Calculated properties

At the r²SCAN level, Ti4VSi3 (space group I4/mcm) shows a calculated electronic band gap of 0.00 eV.
According to GW (G₀W₀@r2SCAN), monoclinic RuP4 has a calculated electronic band gap of 1.28 eV. Experiment gives it a band gap of 0.38 eV (r, CdP4 type, powder, 300 to 500 K, thermal gap, twice the resistivity activation energy, resistivity vs temperature).